r2SCAN + T-matrix and Boltzmann transport gives Mg on C's site in 3C-SiC [F-43m] (neutral, Mg relaxed off the site, like an interstitial beside a vacancy, 1e20 defects/cm³) (remark: this method missed its lab check) a ⟨τ$_{ph}$-def⁻¹⟩ at 2 THz (IFC perturbation only) of 0.72 ns⁻¹, a ⟨τ$_{ph}$-def⁻¹⟩ at 3 THz (IFC perturbation only) of 5.1 ns⁻¹, a ⟨τ$_{ph}$-def⁻¹⟩ at 4 THz (IFC perturbation only) of 30 ns⁻¹, a ⟨τ$_{ph}$-def⁻¹⟩ at 6 THz (IFC perturbation only) of 270 ns⁻¹, a ⟨τ$_{ph}$-def⁻¹⟩ at 8 THz (IFC perturbation only) of 200 ns⁻¹ and a ⟨τ$_{ph}$-def⁻¹⟩ at 12 THz (IFC perturbation only) of 210 ns⁻¹.